| Compound | Space group | Case | Theory | Swap energy ΔE_swap for two nearby atoms [eV] |
|---|---|---|---|---|
| Na2CuGaF7 | C2/c | Cu and Ga on each other's sites, charge: 0 | DFT-r2SCAN | 0.41 |
| Ti3Pt | Pm-3n | Pt and Ti on each other's sites, charge: 0 | DFT-r2SCAN | 1.60 |